DFT results

Q: What does derived from HSE06, and from the study of self-trapping (r2SCAN, with the carrier's self-interaction removed), with any spin-orbit correction give for Li2CaGeO4 (space group I-42m, #121)?
A: The calculated band gap, with any spin-orbit shift, less the depth of the self-trapped hole's level is 4.08 eV.

Task: estimate the r2SCAN+rVV10 result for KAlSb4 (space group Pnma, #62).
Answer: shear modulus 18 GPa and Young's modulus 44 GPa

Q: What does r2SCAN+rVV10 give for Na5PS4F2 (space group Amm2, #38)?
A: The volume is 19.4 Å³/atom.

Q: What does DFT-HSE06 give for YGG (Y3Ga5O12)?
A: The least vertical distance from the electrons' band to the next, near its edge, in HSE06, up to 5 eV is 1.17 eV.

Task: estimate the DFT-r2SCAN result for In2TeS4 (space group I4/m, #87).
Answer: volume 26.7 Å³/atom

Q: What does G0W0@r2SCAN (with r2SCAN's spin-orbit coupling added) give for Zn3Al2S6 (space group R3, #146)?
A: The calculated least direct gap by G0W0 with spin-orbit coupling is 4.27 eV and the calculated excess of the least direct gap over the band gap by G0W0 with spin-orbit coupling is 0.00 eV.

Q: What does DFT-r2SCAN give for Hf24GaGe15 (space group Imm2, #44)?
A: The magnetic moment is 0.00 μB/atom.

Q: What does DFT-r2SCAN give for a (113) slab of LaNiRhGa2 (space group P4/nmm, #129) (ISPIN = 1)?
A: The surface energy is 1.37 J/m2.

Task: estimate the r2SCAN+rVV10 result for Rb3(SeH)Se (space group P21/c, #14).
Answer: calculated band gap 1.80 eV

Task: estimate the r2SCAN+rVV10 result for AgGaSnSe4 (space group I-4, #82).
Answer: elongation of the equilibrium shape 1.16, flatness of the equilibrium shape 1, share of the equilibrium shape on its main form of face 67 %, mean surface energy of the equilibrium shape 0.54 J/m², formation energy of a 5 nm particle -0.357 eV per atom and sphericity of the equilibrium shape 0.93

Task: estimate the r2SCAN+rVV10 result for CaPb2 (space group C2/m, #12).
Answer: elongation of the equilibrium shape 1.15, flatness of the equilibrium shape 1.056, share of the equilibrium shape on its main form of face 27 %, mean surface energy of the equilibrium shape 0.60 J/m², formation energy of a 5 nm particle -0.307 eV per atom and sphericity of the equilibrium shape 0.93

Q: What does HSEsol give for Tl24Zn7SnCl40 (space group Cm, #8) (ISPIN = 1)?
A: The volume is 28.1 Å³/atom.

Q: What does DFT-r2SCAN give for a (100) slab of TbAu2Al2 (space group P4/nmm, #129)?
A: The work function is 4.30 eV.

Q: What does DFT-r2SCAN give for CuHg2GaSe4 (space group I-4) (no spin)?
A: The density is 6.95 g/cm³, the cohesive energy is 2.64 eV/atom and the states at Fermi level is 0.004 per eV per atom.

Task: estimate the DFT-r2SCAN result for the (010) surface of Ba2MoN3 (space group Cmce) (remark: on (010), C next to Ba, H to Ba and N).
Answer: barrier to splitting adsorbed CH4 in r2SCAN 0.88 eV, barrier to splitting gaseous CH4 in r2SCAN 0.719 eV and transition-state energy for splitting CH4 in r2SCAN 0.72 eV

Q: What does r2SCAN+rVV10 give for Ba6IrO2 (space group C2/c, #15)?
A: The bulk modulus is 10 GPa.

Q: What does DFT-r2SCAN give for W2Al3Ge (space group C2)?
A: The volume is 15.0 Å³/atom.

Task: estimate the r2SCAN+D4 result for NbSe3 (space group P21/m).
Answer: formation energy -0.80 eV/atom

Task: estimate the r2SCAN+rVV10 result for a (010) slab of Rb3(SH)S (space group P21/c, #14).
Answer: surface energy 0.25 J/m2

Q: What does DFT-r2SCAN give for Mg32CrPt16Sn15 (space group Fmm2, #42)?
A: The density is 7.65 g/cm³, the energy above competing phases is 28 meV/atom, the cohesive energy is 3.68 eV/atom and the states at Fermi level is 0.16 per eV per atom.

Task: estimate the DFT-r2SCAN result for a (211) slab of ScCoAl (space group Amm2, #38).
Answer: surface energy 1.72 J/m2

Q: What does DFT-r2SCAN give for the (21-30) surface of YAgO2 (space group P63/mmc)?
A: The surface energy is 1.01 J/m2.

Task: estimate the G0W0@r2SCAN (with r2SCAN's spin-orbit coupling added) result for KBa4Sb3O (space group I4/mcm, #140).
Answer: calculated least direct gap by G0W0 with spin-orbit coupling 2.05 eV and calculated excess of the least direct gap over the band gap by G0W0 with spin-orbit coupling 0.06 eV

Q: What does DFT-r2SCAN give for Cd4MnTe5 (space group I-4, #82)?
A: The bulk modulus is 40 GPa.